r2SCAN+U run on La2FeGaO6 [#14] finished: mean phonon frequency ⟨ω⟩ for La atoms = 129 1/cm, mean phonon frequency ⟨ω⟩ for Fe atoms = 260 1/cm, mean phonon frequency ⟨ω⟩ for Ga atoms = 237 1/cm, mean phonon frequency ⟨ω⟩ for O atoms = 389 1/cm
r2SCAN run on Ba2LaAg5S6 [#12], at 300 K finished: phonon thermal conductivity in the a direction inside one 100 nm grain = 0.48 W/mK, lattice thermal conductivity along the b axis within a single 100 nm grain = 0.70 W/mK, intragrain lattice thermal conductivity along c for a grain size of 100 nm = 0.48 W/mK
r2SCAN+rVV10 run on Mg2In2Se5 [#164], at 300 K finished: v_median of heat carriers along the axis of largest κ = 1.5 km s⁻¹, median relaxation time of heat-carrying phonons along the highest-κ direction = 16 ps
HSE06+SOC run on ordered Mg0.5Hg0.5Te [#160], hole-type charge carriers finished: Seebeck coefficient at 600 K and a carrier concentration of 1e+18 cm⁻³ = 518 uV/K, Seebeck coefficient at 600 K and a carrier concentration of 1e+19 cm⁻³ = 326 uV/K, Seebeck coefficient at 600 K and a carrier concentration of 1e+20 cm⁻³ = 166 uV/K, Seebeck coefficient at 600 K and a carrier concentration of 1e+21 cm⁻³ = 51 uV/K
r2SCAN run on KBO2 [R-3c] finished: Fröhlich α (electrons) = 3.52, e⁻ polaron binding energy = 167 meV, conduction-band polaron mass = 1.3 m_0, hole Fröhlich parameter αh = 8.20, effective LO phonon energy ħω_LO = 45 meV
r2SCAN run on Bi2MgS4 [#12] finished: mean phonon frequency ⟨ω⟩ for Bi atoms = 78 1/cm, mean phonon frequency ⟨ω⟩ for Mg atoms = 209 1/cm, mean phonon frequency ⟨ω⟩ for S atoms = 213 1/cm
r2SCAN run on Li4Ta3NbO12 [R3], at 600 K finished: cutoff frequency for 50% of the phonon heat transport = 71 1/cm, cutoff frequency for 90% of the phonon heat transport = 178 1/cm
r2SCAN+SOC run on CuInS2 [R3m] (remark: The undoped crystal's own electrons and holes change the coefficient by 10 μV/K or more up to 10²⁰ per cm³ at 300 K, up to 10²⁰ at 600 K and up to 10²¹ at 900 K, and the second set's often at heavier doping and lower temperature too. Those values, of which some even have their sign reversed, hang on the overlap, and on giving electrons and holes the same relaxation time. r2SCAN can close a real gap. HSE06 gives these bands a gap of 0.02 eV) finished: Sa (undoped, 300 K) = -7 uV/K, Sa (undoped, 600 K) = 12 uV/K, Sa (undoped, 900 K) = 18 uV/K, intrinsic Scc(300 K) = -130 uV/K, intrinsic Scc(600 K) = -126 uV/K, intrinsic Scc(900 K) = -121 uV/K
r2SCAN+SOC run on Hg2CdS3 [Cmc21] (remark: The undoped crystal's own electrons and holes change the coefficient by 10 μV/K or more up to 10¹⁸ per cm³ at 600 K and up to 10¹⁹ at 900 K, and the second set's often at heavier doping and lower temperature too. Those values, of which some even have their sign reversed, hang on the gap, and on giving electrons and holes the same relaxation time. r2SCAN usually makes a gap too narrow. HSE06 gives these bands a gap of 1.02 eV) finished: intrinsic charge-carrier density (ni, 300 K) = 9.6e+14 cm^-3, intrinsic charge-carrier density (ni, 600 K) = 2e+17 cm^-3, intrinsic charge-carrier density (ni, 900 K) = 1.7e+18 cm^-3
r2SCAN run on aluminium orthovanadate [#12] finished: frequency ω of the strongest infrared-active mode = 543 1/cm, IIR of the strongest band = 2184 km/mol, total integrated IR intensity = 8224 km/mol, largest ωLO among the polar modes = 1077 1/cm
r2SCAN+rVV10 run on Sr4SeS3 [C2/m] finished: constant-volume specific heat capacity at 298 K = 0.361 J/g·K
r2SCAN+SOC run on Sr(OH)2 [Pnma], holes finished: maximum power factor per unit relaxation time (PF/τ) at 300 K = 11 ×10¹⁰ W/(m K² s), maximum power factor per unit relaxation time (PF/τ) at 600 K = 19 ×10¹⁰ W/(m K² s), maximum power factor per unit relaxation time (PF/τ) at 900 K = 22 ×10¹⁰ W/(m K² s)